First-principles data

compound; symmetry; case; method; remark; result
amorphous SiO2 with 4.1 Si-CH3 per nm²; -; "O atom (in OH; bonded to H, and to Si of the surface; donating an H bond to O) of reacted H2O2 (split into OH (on Si) and CH4O (with CH3 from the slab, with no bond to the surface)), coverage 0.69 per nm²"; r2SCAN+rVV10; "one small patch, and a learned potential made the glass; other products may be lower"; "oxygen–hydrogen bond length 0.98 Å; length of the O-Si bond to the substrate 1.60 Å; H···O distance as donor D in D–H···O 1.69 Å; perpendicular height above the outermost heavy atom of the adsorbate-free substrate -0.6 Å"
indium phosphide; F4̄3m, no. 216; glide on (111) with slip vector 1/2[11̄0], shuffle-type slip, 2×10²⁰ h⁺/cm³ of free carriers; r²SCAN; -; slip vector magnitude 4.177 Å
2H-phase MoSe₂ (P63/mmc) with 2.08% As-for-Se substitution (dopant concentration 6.7×10²⁰ cm⁻³); -; layered bulk crystal, periodic neutral dopants, pristine r2SCAN+rVV10 cell, no SOC; TASK on r2SCAN+rVV10 geometries; not checked against measurements; "energy of the conduction valley at 0.25 of the way from K to H relative to the band edge (undoped host) 0.032 eV; change on doping in the energy of the conduction valley at 0.25 of the way from K to H relative to the band edge -0.002 eV; depth of the valence valley at K below the valence band edge (undoped host) 0.330 eV; change on doping in the depth of the valence valley at K below the valence band edge -0.028 eV"
amorphous InGaZnO₄ with a low mass density of 5.24 g cm⁻³; -; "Ga atom (bonded to 4 O; 3.33 Å from the defect) at interstitial H (charge -1; as a hydroxyl; nearest metals Zn at 2.4 Å, Zn at 2.5 Å, Zn at 2.6 Å, In at 3.1 Å and Ga at 3.3 Å)"; r²SCAN; "not checked against measurements; a learned potential made the glass; metals trap two of the electrons, and in HSE06 such forms are almost never as stable as charge +1; includes a lasting rearrangement of the glass; without the cell's charged background, about 0.2 eV higher per unit of positive charge; with the core hole its sign may differ"; "Ga 1s binding energy shift in the initial-state approximation, relative to the Ga mean in the pristine film -0.29 eV; initial-state ΔBE(Ga 1s) vs. the same atom without the defect 0.34 eV"
copper; Fm3̄m, no. 225; Mn_Cu-C_i pair, supercell of 108 sites, pair distance 3.08 Å, 3 shared host neighbours, C with 6 neighbouring Cu; r²SCAN; -; "μ(Mn) 3.96 μB; μ(C) 0.00 μB"
titanium disilicide; Fddd, no. 70; interstitial N diffusion, highest-energy TS for 3D migration, N coordination: 2 Si + 2 Ti; r²SCAN; -; "shortest N-Si interatomic distance 1.71 Å; shortest N-Ti interatomic distance 1.85 Å; separation of the nitrogen atom from the closest ideal N-neighboring silicon lattice site 1.16 Å; jump length λ of the nitrogen atom 1.30 Å"
amorphous phase of In-Ga-Zn-O with 2:1:1 cation stoichiometry; -; "O atom (bonded to 2 In and 1 Zn; to 3 In and 1 Zn without the defect; 3.67 Å from the defect) at interstitial H (charge -1; as a hydroxyl; nearest metals Zn at 2.5 Å, Zn at 2.6 Å, Ga at 2.7 Å, In at 2.8 Å and Ga at 3.0 Å)"; LAK on r2SCAN geometries; "such values missed their lab check; a learned potential made the glass; the structure isn't a minimum in HSE06; metals trap two of the electrons, and in HSE06 such forms are almost never as stable as charge +1; includes a lasting rearrangement of the glass"; electric quadrupole coupling constant C_Q of the O-17 nucleus -2.25 MHz
monoclinic ZrO₂ (P21/c) alloyed with La and W at 6.25% and 3.12% of the metal sites, respectively; -; stress-free, Zr₂₉La₂WO₆₄ SQS supercell, one configuration; r2SCAN+rVV10; not checked against measurements; "shortest lattice parameter of the pseudocubic cell 5.160 Å; intermediate pseudocubic lattice constant 5.265 Å; longest pseudocubic lattice constant 5.303 Å"
Sc-doped wurtzite GaN (50% of cations replaced), dopants in full columns along [0001]; -; Ga₂₄Sc₂₄N₄₈ supercell, zero stress; r²SCAN; the same calculation in r2SCAN+rVV10 missed its lab check; "ε∞,⊥ 5.86; electronic contribution-only relative permittivity ε∞,33, 3 ∥ c 5.99"
amorphous In-Ga-O with In:Ga = 1:1; -; "O atom (bonded to 4 In; 2.84 Å from the defect) at an O vacancy holding two H (charge 0; as two H on metals; the missing O was bonded to 1 In and 2 Ga; nearest metals Ga at 1.8 Å, In at 2.1 Å, Ga at 2.9 Å, Ga at 3.0 Å and Ga at 3.3 Å)"; r²SCAN; "not checked against measurements; a learned potential made the glass; includes a lasting rearrangement of the glass; with the core hole its sign may differ"; "O 1s binding energy shift in the initial-state approximation, relative to the O mean in the pristine film 0.33 eV; initial-state ΔBE(O 1s) vs. the same atom without the defect -0.03 eV"
single Li interstitial in borosilicate glass containing four B per 15 Si atoms; -; charge state q = +1, electron chemical potential at midgap, average over the cells' most stable sites; PBEsol on r2SCAN geometries; "not checked against measurements; the glass is a bond-switching model"; "solution energy with respect to elemental bulk Li -1.56 eV; solution energy relative to a free Li atom -3.23 eV"
A-lanthana; -; Ru substituting for La (RuLa), each chemical potential set to the energy per atom of the pure element; HSE06; "a hybrid suits this metal reservoir poorly; not checked against measurements"; "formation energy (charge -2, Fermi level at VBM) 14.32 eV; formation energy (charge -3, Fermi level at VBM) 18.56 eV"
RuAl(110) surface carrying 1.0 adsorbed nitrogen atoms per nm², with no adsorbates beforehand; -; reaction NH3(g) → N(surface) + 3/2 H2(g), lateral cell area of 1.00 nm²; r2SCAN+rVV10; "this method missed its lab check; r2SCAN+rVV10's magnetism here may be an artefact"; cumulative average reaction energy up to this coverage, starting from zero 0.01 eV
gaseous MoF4; -; name: molybdenum tetrafluoride; ωB97M-V//ωB97X-D3(BJ); -; "Mo 4d character of the excess-electron orbital in the relaxed anion 76 %; F 2p character of the excess-electron orbital in the relaxed anion 20 %; contribution from outside the free atoms' occupied shells to the extra electron's orbital in the optimised anion 4 %; rms radius of the anion orbital holding the extra electron after geometry relaxation 1.2 Å"
H/Si₀.₅Ge₀.₅(100)-(2×1) (two H per dimer, one on each atom); -; HfCl4 adsorbed, A = 1.22 nm², P = 10 Pa; transition-state theory on r2SCAN+rVV10; "not checked against measurements; one random arrangement of the alloy"; log10(θ) at adsorption-desorption equilibrium for the intact molecule, 250 °C, reactions ignored -8.3
carbon; Fd3̄m, no. 227; substitutional Cl dopant (ClC), charge 0, spin 3/2, about C2v symmetry, nucleus: C with 4 C at 1.51 to 1.58 Å, 3.2 Å from the atom with the most spin, mean of 4 alike; PBEsol on HSE06 geometries; the ground state is unsure; "isotropic HFCC for ¹³C 10.0 MHz; axial component b of the carbon-13 hyperfine tensor (A∥ = a + 2b) 0.46 MHz; Voronoi spin population of the atom 0.017 electrons"